* bare bixbyite Y2O3(111), ligand transfer O* + COF2 → O-COF* + F*, which hands F to a top Y atom (originally bonded to 5 O), 1.94 nm² cell: r2SCAN+rVV10 F-Y distance of the newly formed bond in the product 2.67 Å, C-O distance of the newly formed bond in the product 1.27 Å